Ag2LaLuS4 in P21 was studied in r2SCAN, where its bulk elastic modulus equals 45 GPa.